Calculated properties

With MACE-MPA-0 (machine-learned potential), we obtain for Ti₇Pb₄ (space group R-3m, No. 166) an elastic constant C44 of 20.25 GPa, a Poisson's ratio (Hill average) of 0.379, a longitudinal speed of sound in a polycrystal of 3.632 km/s, a transverse speed of sound in a polycrystal of 1.603 km/s and an elastic Debye temperature of 198.7 K.
Calculations on Nb₃Co₂Al₃ (space group P-62m, No. 189) with DFT (PBEsol) yield a formation energy of -0.28 eV/atom.
Calculations on RhPt₈ (space group I4/mmm, No. 139) (uniaxial [001] strain of -0.75%) with hybrid DFT (HSE06) yield a calculated band gap of 0.00 eV.
Calculations on Ir₄AgCu (space group Amm2, No. 38) with DFT (r2SCAN) yield an elastic Debye temperature of 308.8 K.
With Stillinger-Weber (force field), we obtain for Hg₂Zn₄S₃Se₃ (space group P3m1, No. 156) a bulk modulus of 73 GPa.
With PET-OMAD-S (machine-learned potential), we obtain for Mo2Ru3 (space group P3m1) (+0.75% uniaxial strain along [0001]) a volume of 14.2 Å³/atom.
With vdW-DF-cx, we obtain for SnHg2STe2 (space group P3m1) a density of states within about 0.2 eV of the Fermi level of 0.044 states/eV per atom.
Calculations on hydrogen chloride (space group Pnma, No. 62) (1.5 GPa) with r²SCAN+D3(BJ) yield a mean electron effective mass of 0.78 m_e.